Simulation summary

DFT-LDA predicts that orthorhombic Sn2MgSb2 [Cmc21, No. 36] (remark: doubtful: it includes the strain energy of another functional's geometry) has a heat of formation of -0.06 eV per atom.
HSE06 hybrid DFT gives orthorhombic Pd5Hf [Cmmm, No. 65] a heat of formation of -0.78 eV per atom.
HSE06 hybrid DFT gives monoclinic In5GaP2Bi4 [C2, No. 5] a heat of formation of -0.10 eV per atom.
DFT (PBEsol) predicts that tetragonal SnCs2Br4I2 [I4/mmm, No. 139] has a heat of formation of -1.32 eV per atom.
HSE06 hybrid DFT predicts that monoclinic SrH2PbO2Br2 [Cm, No. 8] has a heat of formation of -1.63 eV per atom.
optPBE-vdW gives orthorhombic NbW2C2Si [Amm2, No. 38] (remark: doubtful: it includes the strain energy of another functional's geometry) a heat of formation of -0.08 eV per atom.
r2SCAN meta-GGA predicts that tetragonal Ti2Ge [I4/mcm, No. 140] has a heat of formation of -0.62 eV per atom.
HSE06 hybrid DFT predicts that tetragonal GaIn3Al4 [P4/mmm, No. 123] (remark: doubtful: it includes the strain energy of another functional's geometry) has a heat of formation of 0.16 eV per atom.